compound  case  theory  remark  initial-state In 1s binding energy relative to the average for indium in the defect-free film [eV]  initial-state indium 1s core-electron binding energy minus that of the same atom without the defect [eV]
a-InGaZnO4 (cooling rate 3 K/ps)  In atom (bonded to 5 O; 3.86 Å from the defect) at an O vacancy (charge +2; the missing O was bonded to 1 In, 1 Ga and 2 Zn; nearest metals Zn at 1.8 Å, Zn at 1.8 Å, Ga at 2.7 Å, In at 3.0 Å and Zn at 3.0 Å)  r2SCAN meta-GGA  not checked against measurements; a learned potential made the glass; includes a lasting rearrangement of the glass; without the cell's charged background, about 0.2 eV higher per unit of positive charge; with the core hole its sign may differ  0.33  0.40